Computed values

Crystal, Symmetry, Theory, Result
Bi(IO₃)₃, "P2₁/c, No. 14", r2SCAN, "hole eff. mass (18° from bc-plane normal) 1.9 m_e; effective mass of holes at 18° to the c-axis 4.4 m_e; b-axis hole mass m_h,b 8.6 m_e"
LiNdBe2H8, P-3, r2SCAN, m_e* (∥ ab) 0.55 m_e; electron mass parallel to the c-axis 3.4 m_e
ordered Mg₀.₂₅Zn₀.₇₅Zr, "P4/mmm, No. 123", r2SCAN, Zr quadrupolar coupling constant C_Q (absolute value) 4.06 MHz; Zr NQR frequency ν_NQR (highest line) 1.11 MHz
CsCdVBr₆, "C2, No. 5", r²SCAN+U+rVV10 shifted to the HSE06 gap, threshold energy for direct absorption of 1 per micrometer 2.86 eV; theoretical blueshift of the absorption onset from the bandgap 0.11 eV; threshold energy for direct absorption of 10 per micrometer 4.76 eV; optical absorption coefficient for vertical transitions at a wavelength of 589 nm 0.00 per μm; photovoltaic efficiency limit of a 0.5 μm film from direct optical transitions 4.7 %
Ba₄P₂I, "R3̄m, No. 166", r²SCAN+rVV10, EFG V_zz (P) 1.03 ×10²¹ V/m²; (V_xx − V_yy)/V_zz at the P site 0.00; EFG V_zz (I) 2.28 ×10²¹ V/m²; (V_xx − V_yy)/V_zz at the I site 0.00; I quadrupolar coupling constant C_Q (absolute value) 37.9 MHz; I NQR frequency ν_NQR (highest line) 11.4 MHz
Ca₂Zn₇In, "P4̄m2, No. 115", r2SCAN, In quadrupolar coupling constant C_Q (absolute value) 95.0 MHz; In NQR frequency ν_NQR (highest line) 15.8 MHz
LaMgGa2Al2, P-3m1, r2SCAN, wavelength of the dip in R(λ) 470 nm; R at the reflectance dip 57 %
EuCo₃O₆, "C2/m, No. 12", r²SCAN+U, ρλ along the worst axis 526 ×10⁻¹⁶ Ω m²; transport spin polarization 99 %